Simulation summary

| Compound | Space group | Theory | Remark | GaAlSe3–InAlSe3 mixing energy (Cc endmembers as reference) [meV per atom] |
|---|---|---|---|---|
| ordered In0.5Ga0.5AlSe3 | P1, #1 | r2SCAN+D3(BJ) | doubtful: it includes the strain energy of another functional's geometry | 2.351 |